Within DFT (r2SCAN), CaAl₁₂O₁₉ (No. 186) is found to have a band center of the strongest IR absorption of 629 cm^-1, an intensity of the strongest IR band of 3353 km/mol, a ΣI_IR of 25101 km/mol and a maximum polar-mode LO frequency ω_LO of 923 cm^-1.
Zn₂FeCr₃O₈ (No. 166) was studied in r²SCAN+U and HSE06, where its band center of the strongest IR absorption equals 473 cm^-1, its intensity of the strongest IR band equals 3808 km/mol, its ΣI_IR equals 9343 km/mol and its maximum polar-mode LO frequency ω_LO equals 699 cm^-1.
BaAl(BO₃)F₂ (No. 176) was studied in DFT (r2SCAN), where its band center of the strongest IR absorption equals 1288 cm^-1, its intensity of the strongest IR band equals 2423 km/mol, its ΣI_IR equals 4779 km/mol and its maximum polar-mode LO frequency ω_LO equals 1383 cm^-1.
Within r²SCAN+U and HSE06, Cs₂NaCrF₆ (No. 166) is found to have a band center of the strongest IR absorption of 495 cm^-1, an intensity of the strongest IR band of 853 km/mol, a ΣI_IR of 2023 km/mol and a maximum polar-mode LO frequency ω_LO of 572 cm^-1.
Within r²SCAN+U and HSE06, BaMoF₅ (No. 15) is found to have a band center of the strongest IR absorption of 477 cm^-1, an intensity of the strongest IR band of 724 km/mol, a ΣI_IR of 2059 km/mol and a maximum polar-mode LO frequency ω_LO of 597 cm^-1.
ZnF₂ (No. 60) was studied in DFT (r2SCAN), where its band center of the strongest IR absorption equals 341 cm^-1, its intensity of the strongest IR band equals 153 km/mol, its ΣI_IR equals 676 km/mol and its maximum polar-mode LO frequency ω_LO equals 507 cm^-1.
MgAl₂Se₂S₂ (No. 166) was studied in r²SCAN+rVV10 and r²SCAN, where its band center of the strongest IR absorption equals 299 cm^-1, its intensity of the strongest IR band equals 1541 km/mol, its ΣI_IR equals 2741 km/mol and its maximum polar-mode LO frequency ω_LO equals 581 cm^-1.
K₄Fe₂O₅ (No. 14) was studied in r²SCAN+U and HSE06, where its band center of the strongest IR absorption equals 568 cm^-1, its intensity of the strongest IR band equals 1113 km/mol, its ΣI_IR equals 5477 km/mol and its maximum polar-mode LO frequency ω_LO equals 715 cm^-1.
Within r²SCAN+rVV10 and r²SCAN, Sr₂GeP₂ (No. 14) is found to have a band center of the strongest IR absorption of 381 cm^-1, an intensity of the strongest IR band of 463 km/mol, a ΣI_IR of 2044 km/mol and a maximum polar-mode LO frequency ω_LO of 407 cm^-1.
KLiSe (No. 129) was studied in DFT (r2SCAN), where its band center of the strongest IR absorption equals 271 cm^-1, its intensity of the strongest IR band equals 354 km/mol, its ΣI_IR equals 589 km/mol and its maximum polar-mode LO frequency ω_LO equals 388 cm^-1.
Y₃RuO₆ (No. 148) was studied in r²SCAN and HSE06, where its band center of the strongest IR absorption equals 394 cm^-1, its intensity of the strongest IR band equals 2971 km/mol, its ΣI_IR equals 8912 km/mol and its maximum polar-mode LO frequency ω_LO equals 662 cm^-1.
CuMnSbO6 (P42nm) was studied in r²SCAN+U and HSE06, where its band center of the strongest IR absorption equals 514 cm^-1, its intensity of the strongest IR band equals 2581 km/mol, its ΣI_IR equals 9041 km/mol and its maximum polar-mode LO frequency ω_LO equals 767 cm^-1.
Within r²SCAN+U and HSE06, Ni₂FeTaO₆ (No. 146) is found to have a band center of the strongest IR absorption of 386 cm^-1, an intensity of the strongest IR band of 1560 km/mol, a ΣI_IR of 9842 km/mol and a maximum polar-mode LO frequency ω_LO of 790 cm^-1.
Within r²SCAN+rVV10 and r²SCAN, TeO₂ (No. 2) is found to have a band center of the strongest IR absorption of 239 cm^-1, an intensity of the strongest IR band of 359 km/mol, a ΣI_IR of 3219 km/mol and a maximum polar-mode LO frequency ω_LO of 756 cm^-1.
Within DFT (r2SCAN), CuTaF₆ (No. 148) is found to have a band center of the strongest IR absorption of 541 cm^-1, an intensity of the strongest IR band of 1214 km/mol, a ΣI_IR of 2414 km/mol and a maximum polar-mode LO frequency ω_LO of 618 cm^-1.
Within r²SCAN+rVV10 and r²SCAN, Ba₃SrS₄ (No. 65) is found to have a band center of the strongest IR absorption of 151 cm^-1, an intensity of the strongest IR band of 785 km/mol, a ΣI_IR of 2926 km/mol and a maximum polar-mode LO frequency ω_LO of 268 cm^-1.
Within DFT (r2SCAN), Ga2Se2S (Cc) is found to have a band center of the strongest IR absorption of 391 cm^-1, an intensity of the strongest IR band of 261 km/mol, a ΣI_IR of 1217 km/mol and a maximum polar-mode LO frequency ω_LO of 415 cm^-1.
Within DFT (r2SCAN), Bi₂MgO₄ (No. 135) is found to have a band center of the strongest IR absorption of 484 cm^-1, an intensity of the strongest IR band of 1491 km/mol, a ΣI_IR of 5090 km/mol and a maximum polar-mode LO frequency ω_LO of 686 cm^-1.
Within r²SCAN+U and HSE06, LaCrTeO6 (P-31c) is found to have a band center of the strongest IR absorption of 459 cm^-1, an intensity of the strongest IR band of 2425 km/mol, a ΣI_IR of 6840 km/mol and a maximum polar-mode LO frequency ω_LO of 736 cm^-1.
Sr₅In₂P₆ (No. 55) was studied in r²SCAN+rVV10 and r²SCAN, where its band center of the strongest IR absorption equals 206 cm^-1, its intensity of the strongest IR band equals 975 km/mol, its ΣI_IR equals 5645 km/mol and its maximum polar-mode LO frequency ω_LO equals 317 cm^-1.
RbInMo2O8 (P-3m1) was studied in DFT (r2SCAN), where its band center of the strongest IR absorption equals 845 cm^-1, its intensity of the strongest IR band equals 5293 km/mol, its ΣI_IR equals 8013 km/mol and its maximum polar-mode LO frequency ω_LO equals 976 cm^-1.
Mg₂ZrO₄ (No. 12) was studied in DFT (r2SCAN), where its band center of the strongest IR absorption equals 332 cm^-1, its intensity of the strongest IR band equals 1352 km/mol, its ΣI_IR equals 5820 km/mol and its maximum polar-mode LO frequency ω_LO equals 750 cm^-1.
Within r²SCAN+U and HSE06, SrMn₃(P₂O₇)₂ (No. 14) is found to have a band center of the strongest IR absorption of 991 cm^-1, an intensity of the strongest IR band of 1328 km/mol, a ΣI_IR of 14717 km/mol and a maximum polar-mode LO frequency ω_LO of 1230 cm^-1.
Within r²SCAN+rVV10 and r²SCAN, Sr₂GeSe₂S₂ (No. 40) is found to have a band center of the strongest IR absorption of 239 cm^-1, an intensity of the strongest IR band of 298 km/mol, a ΣI_IR of 1781 km/mol and a maximum polar-mode LO frequency ω_LO of 392 cm^-1.
CaZrGeO5 (P-1) was studied in DFT (r2SCAN), where its band center of the strongest IR absorption equals 728 cm^-1, its intensity of the strongest IR band equals 914 km/mol, its ΣI_IR equals 7683 km/mol and its maximum polar-mode LO frequency ω_LO equals 850 cm^-1.
Within DFT (r2SCAN), AlAsO₄ (No. 152) is found to have a band center of the strongest IR absorption of 918 cm^-1, an intensity of the strongest IR band of 1458 km/mol, a ΣI_IR of 3705 km/mol and a maximum polar-mode LO frequency ω_LO of 1043 cm^-1.
Within r²SCAN+rVV10 and r²SCAN, SnP2Se6 (R3) is found to have a band center of the strongest IR absorption of 432 cm^-1, an intensity of the strongest IR band of 1052 km/mol, a ΣI_IR of 2007 km/mol and a maximum polar-mode LO frequency ω_LO of 465 cm^-1.
Within DFT (r2SCAN), SrGa₂P₂ (No. 166) is found to have a band center of the strongest IR absorption of 292 cm^-1, an intensity of the strongest IR band of 1562 km/mol, a ΣI_IR of 2330 km/mol and a maximum polar-mode LO frequency ω_LO of 345 cm^-1.
Within r²SCAN+U and HSE06, BaMnO(BO3) (Pnma) is found to have a band center of the strongest IR absorption of 1235 cm^-1, an intensity of the strongest IR band of 1558 km/mol, a ΣI_IR of 6109 km/mol and a maximum polar-mode LO frequency ω_LO of 1335 cm^-1.
Within r²SCAN+U and HSE06, Rb₂NaCrF₆ (No. 225) is found to have a band center of the strongest IR absorption of 514 cm^-1, an intensity of the strongest IR band of 1251 km/mol, a ΣI_IR of 1927 km/mol and a maximum polar-mode LO frequency ω_LO of 583 cm^-1.
Within DFT (r2SCAN), CaSi₂B₂O₈ (No. 2) is found to have a band center of the strongest IR absorption of 1030 cm^-1, an intensity of the strongest IR band of 1008 km/mol, a ΣI_IR of 12783 km/mol and a maximum polar-mode LO frequency ω_LO of 1268 cm^-1.
Within DFT (r2SCAN), Ba5(BO3)3(CN) (C2221) is found to have a band center of the strongest IR absorption of 1186 cm^-1, an intensity of the strongest IR band of 3085 km/mol, a ΣI_IR of 12125 km/mol and a maximum polar-mode LO frequency ω_LO of 2120 cm^-1.